First-principles data

When Zn2PI [P3m1] is calculated with PBE+D3(BJ), the formation energy from the elements is -0.34 eV atom⁻¹.
We ran PBE+D3 on tetragonal SrBiS2F [P4/nmm, #129] and found that its formation energy from the elements is -1.88 eV atom⁻¹.
When trigonal GeBiSb3Te7 [P3m1, #156] is calculated with r2SCAN (remark: doubtful: it includes the strain energy of another functional's geometry), the formation energy from the elements is -0.12 eV atom⁻¹.
When monoclinic CoRu2NiSi4 [Pm, #6] is calculated with PBEsol (remark: doubtful: it includes the strain energy of another functional's geometry), the formation energy from the elements is -0.59 eV atom⁻¹.
When Ga3Al3AsSb5 [P3m1] is calculated with PBE, the formation energy from the elements is -0.20 eV atom⁻¹.
We ran LDA on trigonal CuGe2ZrO5 [P3m1, #156] and found that its formation energy from the elements is -1.68 eV atom⁻¹.
When monoclinic ScCr2Ge2 [P2/c, #13] is calculated with PBE, the formation energy from the elements is -0.25 eV atom⁻¹.
When tetragonal ordered Ge0.8Sn0.2 [I-4m2, #119] is calculated with PET-OMat-S (machine-learned potential), the formation energy from the elements is 0.03 eV atom⁻¹.